- Mn2ZrWO8 (Amm2): r2SCAN (remark: doubtful: it includes the strain energy of another functional's geometry) ΔHf -2.35 eV atom⁻¹
- Tl2Te5 (I4/m): AM05 ΔHf -0.03 eV atom⁻¹
- K5CoO4 (Pmn2_1): PBE+U ΔHf -1.45 eV atom⁻¹
- B2 NiSi (Pm-3m): PBEsol (remark: doubtful: it includes the strain energy of another functional's geometry) ΔHf -0.36 eV atom⁻¹; vs experiment: NiSi (Pnma): formation enthalpy = -89.6 kJ/mol (298 K)
- ordered Bi2Se1.5Te1.5 (P2/m): PET-OMAD-S+D3(BJ) (machine-learned potential) ΔHf -0.30 eV atom⁻¹
- Hf2Ge2SeS (P4mm): PBE (remark: doubtful: it includes the strain energy of another functional's geometry) ΔHf -0.95 eV atom⁻¹
- ordered NbAs0.25P0.75 (Cm): PET-OMAD-S (machine-learned potential) ΔHf -1.00 eV atom⁻¹
- NiCu (P-6m2): LDA ΔHf 0.02 eV atom⁻¹